First-principles data

When cadmium rhodium oxide (CdRh$_2$O$_4$) (Fd$\bar{3}$m, #227) is calculated with DFT (r2SCAN), the formation energy is -1.05 eV/atom.

We ran DFT (r2SCAN) on the Li-Tl compound Li$_3$Tl (Fm$\bar{3}$m, #225) and found that its formation energy is -0.26 eV/atom.

We ran hybrid DFT (HSE06) on CaPtO3 (Cmcm) and found that its formation energy is -1.62 eV/atom.

When the Zr-Ni-Ga compound ZrNiGa (P$\bar{6}$2m, #189) is calculated with DFT (r2SCAN), the formation energy is -0.69 eV/atom.

We ran DFT-PBE on the Ti-Ru-Cu compound Ti$_7$Ru$_4$Cu$_4$ (I4/mmm, #139) and found that its formation energy is -0.46 eV/atom.

When Y$_2$TeI (R$\bar{3}$m, #166) is calculated with r2SCAN+rVV10, the formation energy is -1.11 eV/atom.

We ran DFT (r2SCAN) on molybdenum nickel boride (MoNiB$_2$) (Pnma, #62) and found that its formation energy is -0.42 eV/atom.

We ran r2SCAN+rVV10 on RbPb2Br5 (I4/mcm) and found that its formation energy is -1.32 eV/atom.

When Sr2IrAl (P-6m2) is calculated with DFT (r2SCAN), the formation energy is -0.47 eV/atom.

We ran DFT-PBEsol on calcium platinum phosphide (CaPt$_3$P) (P4/nmm, #129) and found that its formation energy is -0.88 eV/atom.

We ran DFT (r2SCAN) on Cr₄ZnB₄ (Immm, #71) and found that its formation energy is -0.33 eV/atom.

When Ce(HPO$_3$)$_2$ (P$\bar{3}$m1, #164) is calculated with r2SCAN+rVV10, the formation energy is -2.27 eV/atom.

When Sm$_2$B$_3$C$_2$ (Cmmm, #65) is calculated with DFT (r2SCAN), the formation energy is -0.55 eV/atom.

When Cd(OH)Br (P2$_1$/c, #14) is calculated with r2SCAN+rVV10, the formation energy is -1.17 eV/atom.

When strontium bismuth oxide (SrBi$_2$O$_4$) (C2/m, #12) is calculated with DFT-PBEsol, the formation energy is -1.75 eV/atom.

When Ca3Zn2As2H4 (R-3m) is calculated with DFT (r2SCAN), the formation energy is -0.70 eV/atom.

We ran DFT (r2SCAN) on lithium tin oxide (Li$_2$SnO$_3$) (C2/c, #15) and found that its formation energy is -2.06 eV/atom.

We ran DFT (r2SCAN) on strontium rhodium phosphide (SrRhP) (P6$_3$/mmc, #194) and found that its formation energy is -1.04 eV/atom.

When ruthenium rhodium tin boride (Ru$_3$Rh$_3$Sn$_2$B) (P$\bar{6}$2m, #189) is calculated with DFT-PBE, the formation energy is -0.07 eV/atom.

When Sn(NH$_3$)Br$_2$ (Cm, #8) is calculated with r2SCAN+rVV10, the formation energy is -0.62 eV/atom. In the lab, Sn(NH3)Br2 (phase not stated) shows a formation enthalpy of -384 kJ/mol, or -0.569 eV/atom (single crystal).

When BaAl(BO$_3$)F$_2$ (P$\bar{6}$2c, #190) is calculated with DFT (r2SCAN), the formation energy is -3.45 eV/atom.

When cesium sodium antimonide (Cs$_2$NaSb) (P6$_3$/mmc, #194) is calculated with DFT (r2SCAN), the formation energy is -0.56 eV/atom.

We ran DFT (r2SCAN) on LiCrSe2 (R-3m) and found that its formation energy is -1.10 eV/atom.

When SrBeSbH (P3m1, #156) is calculated with r2SCAN+rVV10, the formation energy is -0.75 eV/atom.